Computed values

SevenNet-0 (machine-learned potential) run on Hg2SSe (space group P3m1), +2% biaxial strain in the (0001) plane finished: energy relative to the unstrained cell = 4.745 meV/atom, mean in-plane stress, positive in tension = 1.290 GPa
MACE-MPA-0 (machine-learned potential) run on CoK₃F₆ (space group Fm3̄m, no. 225), (001) plane strained biaxially by +3% finished: energy relative to the unstrained cell = 5.471 meV/atom, mean in-plane stress, positive in tension = 1.409 GPa